Simulation summary

| Compound | Space group | Method | Computed band gap [eV] |
|---|---|---|---|
| BaAg4O3 | R-3m, no. 166 | DFT-r2SCAN | 0.0 |